Q: What does HSE06 give for CuAgAl2S3Te (space group P1) (P1 order with 67% unlike pairs)?
A: The calculated Eg is 2.50 eV.

Task: estimate the r²SCAN result for Rh₅Ge (space group C2/m) ((001) in-plane biaxial strain of +3%).
Answer: maximum first-shell bond length around germanium 2.785 Å and (001) out-of-plane strain -2.187 %

Q: What does r²SCAN give for NbO (space group Pm3̄m) (uniaxial [111] strain of -0.75%)?
A: The cell parameter a is 4.213 Å, the theoretical density is 7.255 g/cm³, the average nearest-neighbor distance is 2.107 Å, the min. O–1NN distance is 2.107 Å, the maximum first-shell bond length around oxygen is 2.107 Å and the mean strain normal to the load axis is 0.225 %.
When unstrained NbO (Pm-3m) is measured, a = 4.211 Å (298 K, stoichiometric NbO1.000). When unstrained NbO (cubic, Pm-3m) is measured, the density is 7.3 g/cm³ (theoretical density).

Q: What does LDA give for RuCo₂NiAl₂ (space group P3m1) (remark: doubtful)?
A: The ΔEf is -0.35 eV/atom.

Task: estimate the SG4 result for CsCaBi (space group P4/nmm) (P = 3 GPa).
Answer: G_VRH 7.63 GPa, E_VRH 21.05 GPa, C11 44.62 GPa, C12 18.61 GPa and C13 22.84 GPa

Task: estimate the r²SCAN result for Co₃GeO₄ (space group I4̄2m).
Answer: magnetization M 0.91 Bohr magnetons per atom

Task: estimate the WC result for In₄Ga₂AlP₇ (space group R3m).
Answer: CBM effective mass 0.09 m_e

Task: estimate the r2SCAN+D3(BJ)-ATM result for ordered In₀.₅Ga₀.₅P₀.₂₅Sb₀.₇₅ (space group R3̄m) (remark: doubtful).
Answer: N(E) within ~0.2 eV of EF 0.483 states/eV per atom

Q: What does PET-OMat-S (machine-learned potential) give for Cu2AuInTiSe4 (space group P-42m)?
A: The C11 is 58.02 GPa, the C12 is 29.22 GPa, the C13 is 32.09 GPa, the C33 is 63.70 GPa and the C44 is 0.21 GPa.

Task: estimate the PBEsol result for MgCd2Zn3Te6 (space group P3m1).
Answer: CBM effective mass 0.09 m_e

Q: What does MVS give for HI₃ (space group P2₁/m) (remark: doubtful)?
A: The CBM effective mass is 0.84 m_e.

Q: What does HSE12 give for AgSbTe₂ (space group R3̄m) (remark: doubtful: it includes the strain energy of another functional's geometry)?
A: The relative total energy (Amm2 phase taken as zero) is -130.0 meV/atom.